First-principles data

| Crystal | Symmetry | Functional | Result | expt. |
|---|---|---|---|---|
| orthorhombic BaY2CoO5 | Pnma, no. 62 | r²SCAN+U | c-axis electron effective mass 1.4 m0; electron effective mass along [010] 2.3 m0; me*[100] 30 m0 | - |
| monoclinic TlAgCd2Cl8 | P2/m, no. 10 | r²SCAN+rVV10 | electron effective mass me* at 6° to [10−1] 0.54 m0; electron effective mass along [010] 0.71 m0; electron effective mass me* at 9° to [101] 0.79 m0 | - |
| Ba2LaNbO6 | C2/m | r2SCAN | electron effective mass along [010] 0.58 m0; me* at 5° from c 0.65 m0; effective electron mass at 5° to the a* axis 5.7 m0 | - |
| orthorhombic YBO3 | Ama2, no. 40 | r2SCAN | electron effective mass along [010] 0.44 m0; c-axis electron effective mass 0.67 m0; me*[100] 0.88 m0 | - |
| rhombohedral Ba3LaInS6 | R-3c, no. 167 | r²SCAN+rVV10 | ab-plane effective electron mass 0.61 m0; c-axis electron effective mass 0.45 m0 | - |
| orthorhombic WO3 | Pbcn, no. 60 | r2SCAN | me*[100] 0.27 m0; c-axis electron effective mass 0.33 m0; electron effective mass along [010] 39 m0 | WO3 (P21/c): electron mass = 0.9 m_e (298 K, approximate value) |
| Na8Fe2O7 | P21/c | r²SCAN+U | electron m* at 2° relative to the a axis 0.53 m0; electron effective mass along [010] 0.56 m0; effective mass of electrons at an angle of 2° to the normal of the ab plane 0.59 m0 | - |
| C13H9ClN4OS | P-1 | r²SCAN+rVV10 | electron m* at 3° relative to the a axis 2.1 m0; conduction-band effective mass 3° off the ac-plane normal 32 m0 | - |
| triclinic C20H18O | P-1, no. 2 | r²SCAN+rVV10 | effective electron mass at 7° to the a* axis 3.8 m0; electron effective mass me* at 7° to [011] 14 m0 | - |
| monoclinic Rb2HAsO4·2H2O | P2_1/c, no. 14 | r2SCAN | electron effective mass along [010] 0.53 m0; me* perpendicular to that axis 0.51 m0 | - |
| triclinic MgMnV(PO4)2F2 | P1, no. 1 | r²SCAN+U | effective mass of electrons at an angle of 2° to the crystallographic b axis 1.9 m0; electron effective mass me* at 9° to [10−1] 20 m0 | - |
| orthorhombic Na5CeSe4 | Immm, no. 71 | r²SCAN+rVV10 | me*[100] 7.2 m0 | - |
| NaBaYCl6 | P-31c | r²SCAN+rVV10 | ab-plane effective electron mass 3.4 m0; c-axis electron effective mass 5.6 m0 | - |
| TlBaUS4 | I4mm | r²SCAN+rVV10 | ab-plane effective electron mass 3.5 m0 | - |
| triclinic BaLa2(TeO6)(O2) | P-1, no. 2 | r2SCAN | electron effective mass me* at 11° to [1−10] 0.62 m0; electron effective mass me* at 2° to [11−1] 0.70 m0; electron effective mass me* at 12° to [011] 0.92 m0 | - |
| monoclinic MgB2S4O16 | C2/c, no. 15 | r2SCAN | electron effective mass along [010] 0.59 m0; electron effective mass me* at 8° to [101] 0.65 m0; electron effective mass me* at 5° to [10−1] 0.69 m0 | - |